Calculated properties

- amorphous InGaZnO_x (In/Ga/Zn molar ratio 2/1/2), O atom (neighbours Ga at 2.01 Å (which has 6 O), In at 2.17 Å (6 O), Zn at 2.22 Å (5 O), In at 2.26 Å (5 O)), melt-quench model no. 4, without defects: r²SCAN (remark: not checked against measurements; a learned potential made the glass) initial-state O 1s binding energy relative to the average for oxygen in the defect-free film -0.16 eV
- pair of neutral Cr and Rb atoms in vacuum, collision: head-on, energy: CM frame, electronic state: lowest found: scalar-relativistic MP2 (remark: not checked against measurements; less sure, as one determinant describes the pair poorly) classical turning point at 1 eV 2.320 Å, classical turning point at 100 eV 1.046 Å